FeAlBO4 in Pnma, element: Fe by r2SCAN+U+V => mean r2SCAN linear-response U 6.30 eV, average metal–ligand intersite Hubbard V from linear response (r2SCAN) 0.70 eV